β-Si₃N₄ (P6₃/m), Au_{Si} center, net charge -3, off-centre Au in the optimised geometry by PBEsol => Au–N distance (4th nearest N among the neighbors of Au and of its original site) 2.38 Å, stretching constant k(Au–N) for the 4th nearest N among atoms neighboring Au or its starting site 2.4 eV/Å², minimum gold–silicon separation within the combined coordination environment of Au and its starting site 2.44 Å, longitudinal spring constant between gold and its nearest silicon atom among the neighbors of its relaxed and initial positions 5.2 eV/Å²
wurtzite AlN, Au_{Al} center, net charge: +1, number of unpaired electrons: 3 by PBEsol (remark: from a small supercell, whose images affect the defect strongly) => distance between Au and its 3 nearest N neighbours 2.10 Å, Au–N stretching force constant for the 3 nearest N neighbors 6.2 eV/Å², Au–N distance (4th nearest N atom) 2.12 Å, bond-stretching force constant k between Au and its 4th closest N atom 5.4 eV/Å²